Simulation summary

SnGe3 in P3m1, +2.4% uniaxial strain along [0001]
functional: PBEsol+D3
calculated band gap: 0.00 eV

LiF in Fm-3m, +1% biaxial strain in the (001) plane, other dimensions held
functional: PBE
lowest Γ-point phonon frequency excluding acoustic modes (imaginary reported as negative): 244.2 1/cm
⟨ε∞⟩: 2.039
static refractive index n(0) averaged over directions: 1.428
birefringence (ne − no): 0.000
measured: unstrained LiF (Fm-3m): electronic permittivity 1.91 (squared refractive index extrapolated from visible to infinite wavelength), refractive index 1.392 (single crystal, visible)

Co1 P1 W1 in Pnma, +1% (001) biaxial strain, out-of-plane dimension fixed
functional: SevenNet-l3i5 (machine-learned potential)
strain-induced change in total energy: 3.946 meV per atom
average of the two in-plane principal stresses (tension taken as positive): 5.000 GPa

Al1 Ga2 In1 O6 in R3, (0001) in-plane biaxial strain of +0.5%
functional: PBE
strain-induced change in total energy: 0.589 meV per atom
average of the two in-plane principal stresses (tension taken as positive): 2.044 GPa